Computed values

Within SevenNet-l3i5 (machine-learned potential), the (10$\bar{1}$0) surface of Y$_{6}$RuGa$_{2}$ (P$\bar{6}$2m) (6.7 Å thick layer) is found to have a surface energy of 0.77 J/m².